Computed values

When the Ti + Ga system (two neutral atoms in free space) (lowest electronic state found, head-on collision, by centre-of-mass energy) is calculated with scalar-relativistic ωB97M-V (remark: not checked against measurements), the apsis of the collision at 1000 eV is 0.525 Å and the apsis of the collision at 3000 eV is 0.3642 Å.

We ran scalar-relativistic r²SCAN on the Rb + Rh system (two neutral atoms in free space) (lowest electronic state found, head-on collision, by centre-of-mass energy) (remark: not checked against measurements) and found that its apsis of the collision at 1000 eV is 0.659 Å and its apsis of the collision at 3000 eV is 0.469 Å.

When the Ne + Sb system (two neutral atoms in free space) (lowest electronic state found, head-on collision, by centre-of-mass energy) is calculated with scalar-relativistic LDA (remark: not checked against measurements), the apsis of the collision at 1000 eV is 0.4989 Å and the apsis of the collision at 3000 eV is 0.3303 Å.

When an isolated pair of neutral S and Zr atoms (lowest electronic state found, head-on collision, by centre-of-mass energy) is calculated with scalar-relativistic PBE0 (remark: not checked against measurements), the apsis of the collision at 1 eV is 1.662 Å, the apsis of the collision at 3 eV is 1.612 Å, the apsis of the collision at 10 eV is 1.491 Å, the apsis of the collision at 30 eV is 1.300 Å, the apsis of the collision at 100 eV is 1.033 Å and the apsis of the collision at 300 eV is 0.782 Å.

We ran scalar-relativistic r²SCAN on an isolated pair of neutral H and Pt atoms (lowest electronic state found, head-on collision, by centre-of-mass energy) (remark: not checked against measurements; lacks spin-orbit coupling, which matters here) and found that its apsis of the collision at 1 eV is 1.080 Å, its apsis of the collision at 3 eV is 1.025 Å, its apsis of the collision at 10 eV is 0.904 Å, its apsis of the collision at 30 eV is 0.742 Å and its apsis of the collision at 100 eV is 0.543 Å.

When an isolated pair of neutral Li and As atoms (lowest electronic state found, head-on collision, by centre-of-mass energy) is calculated with scalar-relativistic r²SCAN (remark: not checked against measurements), the apsis of the collision at 1000 eV is 0.275 Å and the apsis of the collision at 3000 eV is 0.1635 Å.

When an isolated pair of neutral As and Ir atoms (lowest electronic state found, head-on collision, by centre-of-mass energy) is calculated with scalar-relativistic ωB97M-V (remark: not checked against measurements), the apsis of the collision at 1000 eV is 0.676 Å and the apsis of the collision at 3000 eV is 0.501 Å.

We ran scalar-relativistic PBE0 on the Rh + Re system (two neutral atoms in free space) (lowest electronic state found, head-on collision, by centre-of-mass energy) (remark: not checked against measurements) and found that its apsis of the collision at 300 eV is 0.951 Å, its apsis of the collision at 1000 eV is 0.725 Å and its apsis of the collision at 3000 eV is 0.533 Å.